PBE gives hafnium platinum nickel germanide (Hf₂PtNiGe₂) [P4̄m2] an average volume per atom of 18.3 Å3/atom.
PW91 predicts that niobium molybdenum nitride (NbMo₃N₄) [P6̄m2] has a computed band gap of 0.00 eV.